| Crystal | Space group | System | Theory | Remark | Result |
|---|---|---|---|---|---|
| Ag5Li3 | P4/mmm, #123 | - | DFT (r2SCAN) | - | DOS within ~0.2 eV of EF 0.325 states/eV per atom |
| Ruddlesden–Popper Sr3V2O7 | - | - | DFT (PBEsol) | - | magnetic moment per atom 0.0 μ_B/atom |
| Hf3PtS2Se6 | P2/m | -1% uniaxial strain along [010] | r2SCAN+D3(BJ) | - | ΔE vs. the undeformed cell 1.084 meV/atom; longitudinal stress in uniaxial tension (+) or compression (−) -1.412 GPa |
| C3H5As3O8 | Cmc2_1, #36 | - | GW (G0W0@r2SCAN) | - | calculated smallest valence-to-conduction band gap at the same k-point 4.490 eV |
| VRuCoNi | Pmmm | - | DFT (PBEsol) | - | magnetic moment per atom 0.2 μ_B/atom |
| ZrTi3C2Se2 | P3m1 | - | DFT (PBEsol) | - | mean atomic volume 14 Å³ per atom |
| L10 NiFe | - | +3.38% shear strain between [001] and [100] | DFT (PBEsol) | - | calculated bandgap energy 0.0 eV |
| Sr2CdZnO2Se2 | P3m1 | on the lattice of Sr2CdZnO2S2 | hybrid DFT (HSE06) | - | bulk modulus 80 GPa |
| HfZr3Sb2P2 | P3m1 | - | DFT (PBEsol) | - | mean atomic volume 20 Å³ per atom |
| Al8PAs5Sb2 | R3m, #160 | - | SCAN+rVV10 | doubtful: it includes the strain energy of another functional's geometry | formation energy per atom -0.5 eV per atom |
| MgCd2ZnTe4 | Pmm2, #25 | - | DFT (PBEsol) | - | formation energy per atom -0.5 eV per atom |
| MgScSi6 | P4/mmm, #123 | - | DFT (PBEsol) | - | bulk modulus 90 GPa |
| HfSiO4 | Cmmm, #65 | -2.4% biaxial strain in the (010) plane | DFT (r2SCAN) | - | electron effective mass m* 0.61 mₑ |
| InGa3P2Sb2 | Cmm2, #35 | -1.5% uniaxial strain along [100] | DFT (r2SCAN) | - | maximum first-shell Sb–neighbour separation r_max 2.730 Å; average transverse strain 0.346 % |
| ordered NbW0.2Mo0.8 | P4/mmm, #123 | - | DFT (PBEsol) | - | lowest optical-branch frequency at the BZ center (negative for an imaginary mode) 48.69 cm⁻¹ |
| Ca3Au2AgTl3 | P-62m, #189 | - | TPSS | doubtful | DOS within ~0.2 eV of EF 0.540 states/eV per atom |
| Ti3AuIn2 | P4/mmm, #123 | on the lattice of Sc3AuIn2 | DFT (LDA) | - | magnetic moment per atom 0.0 μ_B/atom |
| HgIn4As4S | R3m, #160 | - | PET-OMAD-S (machine-learned potential) | - | formation energy per atom -0.2 eV per atom |
| Ni2CuAl4 | C2/m, #12 | - | DFT (PBEsol) | - | formation energy per atom -0.3 eV per atom |
| IrWO4 | I41md | +1.6% uniaxial strain along [100], other dimensions held | DFT (PBEsol) | - | DOS within ~0.4 eV of EF 0.496 states/eV per atom; ΔE vs. the undeformed cell 3.707 meV/atom; longitudinal stress in uniaxial tension (+) or compression (−) 7.059 GPa |
| Re2Sn2S7Se | P3m1, #156 | - | optB86b-vdW | - | DOS within ~0.4 eV of EF 0.502 states/eV per atom; spin polarization near EF 22.48 %; largest local magnetic moment (spin contribution) 0.824 μ_B |
| SrZrTeO6 | P312, #149 | at 9 GPa | HLE17 | - | electron effective mass m* 0.78 mₑ |
| InGa3AlSb5 | Cm | - | DFT (PBEsol) | doubtful: it relaxed to a cell whose proportions differ from the given one's by over 8% | mean atomic volume 30 Å³ per atom |
| VCuTe2 | P2_1/m, #11 | spins up-down-up-down | DFT (PBEsol) | - | mean nearest-neighbor separation 2.592 Å |